Calculated properties

| Compound | Theory | Remark | Valence offset (film less substrate) [eV] | Conduction offset (film less substrate) [eV] |
|---|---|---|---|---|
| tetragonal CaHCl(001) on perovskite PrScO3(100) | r²SCAN+rVV10 with HSE06 band edges | 4f levels left out | 0.0743 | -1.07 |
| rock-salt MgO(100) on cubic BaS(100), coincidence cell 2 | r²SCAN+rVV10 with HSE06 band edges | - | -1.11 | 2.52 |
| cubic Na2Se(111) on hexagonal MoTe2(0001) | r²SCAN+rVV10 with HSE06 band edges | - | 0.229 | 1.97 |
| cubic KZnF3(110) on cubic Y2Ti2O7(110) | r²SCAN+rVV10 with HSE06 band edges | - | -1.69 | 0.188 |
| Fm-3m SrO(100) on Pna21 CdP2(100) | r²SCAN+rVV10 with HSE06 band edges | - | -1.86 | 0.801 |
| cubic LiCl(100) on orthorhombic Rb2PtS2(001) | r²SCAN+rVV10 with HSE06 band edges | - | -3.29 | 2.20 |
| cubic LiBr(100) on cubic CuCl(100) | r²SCAN+rVV10 with HSE06 band edges | - | -1.43 | 2.34 |
| tetragonal SnO2(110) on orthorhombic CaSO4(100) | r²SCAN+rVV10 with HSE06 band edges | - | 0.323 | -5.04 |
| tetragonal CuGaS2(110) on rhombohedral LaAlO3(11-20) | r²SCAN+rVV10 with HSE06 band edges | - | 2.81 | -0.251 |
| cubic CsCl(110) on spinel ZnCr2O4(110) | r²SCAN+rVV10 with HSE06 band edges | - | -0.899 | 1.43 |
| cubic SrF2(111) on rhombohedral CdCN2(01-12) | r²SCAN+rVV10 with HSE06 band edges | - | -3.96 | 1.51 |
| hexagonal GaN(10-10) on trigonal SrMg2N2(0001) | r²SCAN+rVV10 with HSE06 band edges | - | -0.910 | -0.656 |
| tetragonal MnF2(101) on tetragonal NiF2(100) | r²SCAN+rVV10 with HSE06 band edges | - | 1.20 | 0.0314 |
| cubic NaF(100) on tetragonal MgH2(100), coincidence cell 3 | r²SCAN+rVV10 with HSE06 band edges | - | -3.29 | 0.666 |
| rhombohedral GaF3(0001) on rhombohedral RhF3(0001), coincidence cell 4 | r²SCAN+rVV10 with HSE06 band edges | - | -3.11 | 1.45 |
| antifluorite K2S(110) on cubic RbI(110) | r²SCAN+rVV10 with HSE06 band edges | - | 1.50 | 0.254 |
| ferroelectric orthorhombic ZrO2(110) on cubic PbS(110) | r²SCAN+rVV10 with HSE06 band edges | - | -2.91 | 2.15 |
| rhombohedral MgCN2(01-12) on tetragonal CuBSe2(103) | r²SCAN+rVV10 with HSE06 band edges | - | -1.56 | 1.12 |
| rock-salt LiF(100) on hexagonal ZnS(10-10) [4H polytype] | r²SCAN+rVV10 with HSE06 band edges | - | -3.77 | 4.64 |
| Fm-3m PbS(100) on P4/nmm ThOTe(001) | r²SCAN+rVV10 with HSE06 band edges | - | 0.905 | 0.807 |
| F-43m ZnS(110) on Fm-3m ThO2(110) | r²SCAN+rVV10 with HSE06 band edges | - | 1.69 | -0.940 |
| PbFCl-type NdOCl(001) on tetragonal Ba2OTe(001) | r²SCAN+rVV10 with HSE06 band edges | 4f levels left out | -3.51 | 0.00848 |
| cubic SrCl2(111) on cubic HfO2(110), coincidence cell 3 | r²SCAN+rVV10 with HSE06 band edges | - | -0.0765 | 1.14 |
| tetragonal GeO2(100) on TiO2(110) [P42/mnm], coincidence cell 3 | r²SCAN+rVV10 with HSE06 band edges | - | -0.686 | -0.311 |